First-principles data

When the [Co(C₄H₄O₆)(H₂O)₄]⁺ cation in water (octahedral, singlet, ligand bound by 1 alcohol O and 1 carboxyl O, protonated at alcohol O and carboxyl O; ligand, in any protonation state: L-tartrate) is calculated with B3LYP-D4/C-PCM with no outer waters, the bond length from Co to the ligand's alcohol O is 1.840 Å, the Co–O_carboxyl bond distance is 1.866 angstrom, the shortest bond distance between cobalt and an aqua ligand is 1.920 angstrom and the d_max(Co–OH2) is 1.978 angstrom.